DFT results

Calculations on Rh$_{3}$Te$_{4}$ [#12] with GGA-PBEsol yield an a-axis lattice constant of 12.71 Å, a unit-cell edge length b of 4.023 Å, a lattice parameter c of 6.851 Å, a ρ$_{calc}$ of 8.961 g/cm^3, a mean nearest-neighbour distance of 2.645 Å and a β (conventional cell) of 119.9 °.

Calculations on ordered Na$_{0.5}$Li$_{0.5}$Cl [#123] with GGA-PBEsol yield an a-axis lattice constant of 3.796 Å, a lattice parameter c of 5.365 Å, a ρ$_{calc}$ of 2.166 g/cm^3, a mean nearest-neighbour distance of 2.682 Å and a min. internuclear distance of 2.682 Å.

Calculations on BiSb$_{3}$Te$_{6}$ [#8] with PBE+D3(BJ) yield an a-axis lattice constant of 7.458 Å, a unit-cell edge length b of 4.305 Å, a lattice parameter c of 20.00 Å, a ρ$_{calc}$ of 6.983 g/cm^3, a mean nearest-neighbour distance of 3.045 Å and an average distance d$_{avg}$ from Bi to the 6 nearest atoms of 3.144 Å.

Calculations on WZrPdS$_{6}$ [#8] with PBE+D3(BJ) yield an a-axis lattice constant of 11.36 Å, a unit-cell edge length b of 3.260 Å, a lattice parameter c of 9.797 Å, a ρ$_{calc}$ of 5.727 g/cm^3, a mean nearest-neighbour distance of 2.400 Å and a β (conventional cell) of 113.4 °.

With GGA-PBEsol, we obtain for ZrTiSi2 [Pmc21] an a-axis lattice constant of 3.699 Å, a unit-cell edge length b of 5.137 Å, a lattice parameter c of 6.737 Å, a ρ$_{calc}$ of 5.065 g/cm^3, a mean nearest-neighbour distance of 2.528 Å and a min. internuclear distance of 2.420 Å.

Calculations on a substitutional S impurity at the O site (site 4 of 6) in Zn$_{5}$CdO$_{6}$ [#156] (1/24 substitution) with GGA-PBE yield an a-axis lattice constant of 3.356 Å, a lattice parameter c of 16.47 Å, an average distance from the dopant site to its 4 nearest neighbors of 2.251 Å and a relative variation of the volume per atom of 2.188 %.

Calculations on rhombohedral VTlC₂ [R3m] with GGA-PBE yield an a-axis lattice constant of 3.473 Å, a lattice parameter c of 16.96 Å, a ρ$_{calc}$ of 7.852 g/cm^3, a mean nearest-neighbour distance of 1.978 Å and a min. internuclear distance of 1.789 Å.

With r²SCAN, we obtain for a substitutional Mo impurity at the W site in scheelite-type WSrO$_{4}$ (1/4 substitution) an a-axis lattice constant of 5.439 Å, a lattice parameter c of 11.95 Å, an average distance from the dopant site to its 4 nearest neighbors of 1.778 Å and a relative variation of the volume per atom of -0.161 %.